Ga-doped 4H-SiC (P6₃mc, 1.0×10²¹ cm⁻³, 2.08% of C sites substituted), neutral dopants periodically arranged on hexagonal sites (4 Si neighbors, symmetry 3m), undoped lattice constants from r2SCAN, SOC omitted
functional: r²SCAN
remark: not checked against measurements; another form is close in energy, and other methods may prefer it; the valence band edge is ill-defined
doping-induced energy shift of the lowest VBM sublevel, majority spin: -0.216 eV
majority-spin VB edge spectral weight in the lowest split component: 67 %
shift of the second-lowest majority-spin VBM-derived level upon doping: 0.775 eV
majority-spin spectral weight carried by the second-lowest level arising from the splitting of the valence band maximum (VBM): 28 %

Si (Fd-3m) with Al on 0.781% of the Si sites (3.9×10²⁰ cm⁻³), periodic array of neutral dopants, at the undoped r2SCAN lattice, no spin-orbit coupling
functional: HSE06 on r²SCAN geometries
remark: not checked against measurements
doping-induced shift of the lowest VBM-derived level: -0.477 eV
spectral weight of the lowest VBM-derived level: 7 %
shift caused by doping in the second lowest of the levels split from the top of the valence band: 0.100 eV
share of the valence-band-edge spectral weight in the second-lowest split level: 92 %

Fd-3m Ge_(1−x)Tl_x with x = 0.781% (3.4×10²⁰ substitutional Tl atoms per cm³), regularly spaced neutral dopants, constrained to the pristine r2SCAN cell, no SO coupling, CBM assigned to the L point
functional: TASK on r²SCAN geometries
remark: not checked against measurements
doping-induced shift of the lowest VBM-derived level: -0.578 eV
spectral weight of the lowest VBM-derived level: 9 %
shift caused by doping in the second lowest of the levels split from the top of the valence band: 0.115 eV
share of the valence-band-edge spectral weight in the second-lowest split level: 90 %

P-doped 2H-WS₂ (P63/mmc, 6.25% of S sites substituted, 2.3×10²¹ cm⁻³), ordered uncharged dopants in a bulk layered crystal, r2SCAN+rVV10-optimized lattice of the undoped material, spin-orbit effects ignored
functional: TASK on r²SCAN+rVV10 geometries
remark: not checked against measurements
doping-induced shift of the lowest VBM-derived level: -0.845 eV
spectral weight of the lowest VBM-derived level: 12 %
shift caused by doping in the second lowest of the levels split from the top of the valence band: 0.307 eV
share of the valence-band-edge spectral weight in the second-lowest split level: 87 %

niobium-doped In₂O₃ (Ia-3) containing 9.5×10²⁰ cm⁻³ of substitutional Nb_In (3.12% of that sublattice), uncharged dopants in a regular array, each next to 6 oxygen atoms, r2SCAN lattice as before doping, point symmetry 2 at the dopant, SOC ignored
functional: HSE06 on r²SCAN geometries
remark: not checked against measurements; another form is close in energy, and other methods may prefer it; its carriers just fill a band of the ordered array, and might be free in a random alloy
doping-induced shift of the lowest VBM-derived level: -0.304 eV
spectral weight of the lowest VBM-derived level: 9 %
shift caused by doping in the second lowest of the levels split from the top of the valence band: -0.060 eV
share of the valence-band-edge spectral weight in the second-lowest split level: 81 %

As-doped 2H-MoSe₂ (P63/mmc, 6.25% of Se sites substituted, 2.0×10²¹ cm⁻³), ordered uncharged dopants in a bulk layered crystal, r2SCAN+rVV10-optimized lattice of the undoped material, spin-orbit effects ignored
functional: HSE06 on r²SCAN+rVV10 geometries
remark: not checked against measurements
doping-induced shift of the lowest VBM-derived level: -0.553 eV
spectral weight of the lowest VBM-derived level: 20 %
shift caused by doping in the second lowest of the levels split from the top of the valence band: 0.385 eV
share of the valence-band-edge spectral weight in the second-lowest split level: 77 %

SiGe (F-43m) with Tl on 6.25% of the Si sites (1.5×10²¹ cm⁻³), ordered alloy, periodic array of neutral dopants, at the undoped r2SCAN lattice, no spin-orbit coupling
functional: TASK on r²SCAN geometries
remark: not checked against measurements
doping-induced shift of the lowest VBM-derived level: -0.993 eV
spectral weight of the lowest VBM-derived level: 14 %
shift caused by doping in the second lowest of the levels split from the top of the valence band: 0.350 eV
share of the valence-band-edge spectral weight in the second-lowest split level: 82 %

N-doped 2H-WS₂ (P63/mmc, 6.25% of S sites substituted, 2.3×10²¹ cm⁻³), ordered uncharged dopants in a bulk layered crystal, r2SCAN+rVV10-optimized lattice of the undoped material, spin-orbit effects ignored
functional: LAK on r²SCAN+rVV10 geometries
remark: not checked against measurements; its carriers are neither clearly free nor bound; the valence band edge is ill-defined
doping-induced shift of the lowest VBM-derived level: -0.554 eV
spectral weight of the lowest VBM-derived level: 39 %
shift caused by doping in the second lowest of the levels split from the top of the valence band: 0.792 eV
share of the valence-band-edge spectral weight in the second-lowest split level: 53 %

3C-SiC (space group F-43m) doped with 1.5×10²¹ cm⁻³ B occupying 3.12% of the C sites, neutral dopants arranged periodically, fixed undoped r2SCAN cell, without spin-orbit interaction
functional: r²SCAN
remark: not checked against measurements
energy of the lowest minority-spin VBM-derived level relative to the undoped VBM: -0.453 eV
spectral weight of the lowest-lying minority-spin level derived from the valence-band edge: 27 %
shift of the second-lowest minority-spin VBM-derived level upon doping: 0.319 eV
spectral weight of the second-lowest-energy component of the split valence band maximum in the minority-spin channel: 72 %

Cd-doped GaN (P63mc, 1.39% of Ga sites substituted, 6.1×10²⁰ cm⁻³), neutral dopants arranged periodically, fixed undoped r2SCAN cell, without spin-orbit interaction
functional: TASK on r²SCAN geometries
remark: not checked against measurements; its carriers are neither clearly free nor bound; the valence band edge is ill-defined
energy of the lowest minority-spin VBM-derived level relative to the undoped VBM: -0.138 eV
spectral weight of the lowest-lying minority-spin level derived from the valence-band edge: 34 %
shift of the second-lowest minority-spin VBM-derived level upon doping: 0.154 eV
spectral weight of the second-lowest-energy component of the split valence band maximum in the minority-spin channel: 62 %

3C-SiC (F-43m) with As on 6.25% of the C sites (3.0×10²¹ cm⁻³), periodic array of neutral dopants, at the undoped r2SCAN lattice, no spin-orbit coupling
functional: TASK on r²SCAN geometries
remark: not checked against measurements
doping-induced shift of the lowest VBM-derived level: -0.990 eV
spectral weight of the lowest VBM-derived level: 13 %
shift caused by doping in the second lowest of the levels split from the top of the valence band: 0.153 eV
share of the valence-band-edge spectral weight in the second-lowest split level: 84 %

3C-SiC (space group F-43m) doped with 1.5×10²¹ cm⁻³ N occupying 3.12% of the Si sites, periodically repeated neutral impurity with 3m point symmetry, at the pure host's r2SCAN lattice constants, SOC not included
functional: HSE06 on r²SCAN geometries
remark: not checked against measurements; the valence band edge is ill-defined
energy of the lowest minority-spin VBM-derived level relative to the undoped VBM: -0.639 eV
spectral weight of the lowest-lying minority-spin level derived from the valence-band edge: 11 %
shift of the second-lowest minority-spin VBM-derived level upon doping: -0.012 eV
spectral weight of the second-lowest-energy component of the split valence band maximum in the minority-spin channel: 64 %
shift on doping of the third-lowest level into which the valence band edge splits (minority spin): 0.630 eV
spectral weight of the third-lowest level into which the valence band edge splits (minority spin): 21 %